Simulation summary

At the transition-state theory on rev-vdW-DF2//r2SCAN+rVV10 level, the reaction O-H* + HfCp2Cl2 → O-Hf(C5H5)Cl2* + CpH (HfCp2Cl2 = dichlorobis(cyclopentadienyl)hafnium) on beta-Si₃N₄ (0001) with 6.0 OH and 6.0 NH groups per nm² (1.50 nm² cell, gas at 10 Pa) (remark: this method missed its lab check on sticking probabilities; the slab has a lower form; with estimated vibrations) shows a log10 of the rate constant from the adsorbed state in s⁻¹ at 250 °C of -1.8.
According to transition-state theory on rev-vdW-DF2//r2SCAN+rVV10, the reaction [C4H9S]* + Hf(OtBu)4 → OtBu* + [C4H9S]Hf(OtBu)3 (Hf(OtBu)4 = tetrakis(tert-butoxo)hafnium) at a full inhibitor layer of butanethiol (bound by BuSH → C4H9S* + ½ H2; 5.7 per nm²) on clean Ru(0001) surface (1.57 nm² cell, gas at 10 Pa) (remark: not checked against measurements; a surface atom is drawn up, over an unknown barrier; an inhibitor lifts off the surface, over an unknown barrier; from a constrained structure, not a true saddle; with estimated vibrations) has a log10 of the rate constant from the adsorbed state in s⁻¹ at 250 °C of -68.4.
According to transition-state theory on optB88-vdW//r2SCAN+rVV10, the reaction O-[C4H12NSi]* + HfCl4 → O-HfCl3* + [C4H12NSi]Cl at a full inhibitor layer of bis(dimethylamino)dimethylsilane (bound by SiMe2(NMe2)2 + H* → SiC4H12N* + C2H7N; 1.8 per nm²) on a-Al₂O₃ with a surface OH coverage of 7.2 per nm² (1.11 nm² cell, gas at 10 Pa) (remark: not checked against measurements; an unconfirmed saddle; one patch of a glass that a learned potential made; the slab has a lower form; with estimated vibrations) has a log10 of the rate constant from the adsorbed state in s⁻¹ at 250 °C of -5.7.
At the transition-state theory on rev-vdW-DF2//r2SCAN+rVV10 level, the reaction TaCl5 → TaCl5* (between the inhibitors) at a full inhibitor layer of (dimethylamino)trimethylsilane (bound by SiMe3(NMe2) → SiC5H14N* + ½ H2; 2.0 per nm²) on clean W(110) surface (1.48 nm² cell, gas at 10 Pa) (remark: not checked against measurements; from a constrained structure, not a true saddle; the inhibitors move aside, over an unknown barrier; the top may be a constrained point on the way into the layer; with estimated vibrations) shows a log10 of the rate constant from the adsorbed state in s⁻¹ at 400 °C of 9.8.
According to transition-state theory on ωB97M-V//r2SCAN+rVV10, the reaction [C6H4N3]* + HfCl4 → Cl* + [C6H4N3]HfCl3 at a full inhibitor layer of benzotriazole (bound by benzotriazole + OH* → C6H4N3* + H2O; 2.1 per nm²), less one molecule per cell, on a-SiO₂ with a surface OH coverage of 4.1 per nm² (1.45 nm² cell, gas at 10 Pa) (remark: not checked against measurements; an unconfirmed saddle; one patch of a glass that a learned potential made; the reference layer relaxed to a lower form; the slab has a lower form; with estimated vibrations) has a log10 of the rate constant from the adsorbed state in s⁻¹ at 250 °C of -2.5.
According to transition-state theory on optB88-vdW//r2SCAN+rVV10, the reaction O-H* + MoCl5 → O-MoCl4* + HCl at a full inhibitor layer of butylphosphonic acid (bound by BuPO3H2 + OH* → PC4H10O3* + H2O; 3.4 per nm²), less one molecule per cell, on a-TiO₂ with a surface OH coverage of 4.1 per nm² (1.46 nm² cell, gas at 10 Pa) (remark: not checked against measurements; from a constrained structure, not a true saddle; one patch of a glass that a learned potential made; the reference layer relaxed to a lower form; with estimated vibrations) has a log10 of the rate constant from the adsorbed state in s⁻¹ at 400 °C of -1.1.
According to transition-state theory on optB88-vdW//r2SCAN+rVV10, the reaction [C2H5O]* + Mo(NtBu)2(NMe2)2 → NMe2* + [C2H5O]Mo(NtBu)2(NMe2) (Mo(NtBu)2(NMe2)2 = bis(tert-butylimido)bis(dimethylamido)molybdenum) at a full inhibitor layer of ethanol (bound by EtOH → C2H5O* + ½ H2; 5.9 per nm²), less one molecule per cell, on clean Mo(110) surface (1.54 nm² cell, gas at 10 Pa) (remark: not checked against measurements; a lower path may exist; an unconfirmed saddle; the reference layer relaxed to a lower form; with estimated vibrations) has a log10 of the rate constant from the adsorbed state in s⁻¹ at 250 °C of -16.5.
At the transition-state theory on rev-vdW-DF2//r2SCAN+rVV10 level, the reaction [C4H9S]* + Ru(dmbd)(CO)3 → [C4H9S]Ru(dmbd)(CO)2* + CO (Ru(dmbd)(CO)3 = tricarbonyl(2,3-dimethylbutadiene)ruthenium) at a full inhibitor layer of butanethiol (bound by BuSH → C4H9S* + ½ H2; 6.1 per nm²) on bare Cu(111) (1.48 nm² cell, gas at 10 Pa) (remark: not checked against measurements; from a constrained structure, not a true saddle; with estimated vibrations) shows a log10 of the rate constant from the adsorbed state in s⁻¹ at 250 °C of -63.8.
At the transition-state theory on optB88-vdW//r2SCAN+rVV10 level, the reaction [C4H9S]* + HfCp(NMe2)3 → NMe2* + [C4H9S]Hf(C5H5)(NMe2)2 (HfCp(NMe2)3 = (cyclopentadienyl)tris(dimethylamido)hafnium) at a full inhibitor layer of butanethiol (bound by BuSH + OH* → C4H9S* + H2O; 3.3 per nm²), less one molecule per cell, on a-HfO₂ with a surface OH coverage of 6.7 per nm² (1.19 nm² cell, gas at 10 Pa) (remark: not checked against measurements; from a constrained structure, not a true saddle; one patch of a glass that a learned potential made; the constraint may raise the top; the products lie above the transition state; with estimated vibrations) shows a log10 of the rate constant from the adsorbed state in s⁻¹ at 250 °C of -2.2.
At the transition-state theory on HSE06-D3(BJ)//r2SCAN+rVV10 level, the reaction MoCl5 → MoCl4* + Cl* at a full inhibitor layer of butylphosphonic acid (bound by BuPO3H2 + OH* → PC4H10O3* + H2O; 4.7 per nm²) on a-Ta₂O₅ with a surface OH coverage of 4.7 per nm² (1.27 nm² cell, gas at 10 Pa) (remark: not checked against measurements; from a constrained structure, not a true saddle; one patch of a glass that a learned potential made; the slab has a lower form; with estimated vibrations) shows a log10 of the rate constant from the adsorbed state in s⁻¹ at 400 °C of -26.9.
According to transition-state theory on optB88-vdW//r2SCAN+rVV10, the reaction [C5H4N]* + Ru(EtCp)(dmpd) → dmpd* + [C5H4N]Ru(EtCp)* (Ru(EtCp)(dmpd) = (2,4-dimethylpentadienyl)(ethylcyclopentadienyl)ruthenium) at a full inhibitor layer of pyridine (bound by pyridine → C5H4N* + ½ H2; 4.5 per nm²), less one molecule per cell, on bare TiN(100) slab (1.78 nm² cell, gas at 10 Pa) (remark: not checked against measurements; a structure isn't fully relaxed; from a constrained structure, not a true saddle; its electronic state is in doubt; with estimated vibrations) has a log10 of the rate constant from the adsorbed state in s⁻¹ at 250 °C of -51.2.